Calculations on an O atom (bonded to 2 In and 2 Ga at 1.90 to 2.26 Å) in underdense amorphous InGaZnO4 of density 5.53 g/cm³ (pristine structure from quench run 8) with HSE06 on r2SCAN geometries (remark: such values missed their lab check; a learned potential made the glass) yield a nuclear quadrupole coupling constant C_Q of ¹⁷O of 2.38 MHz.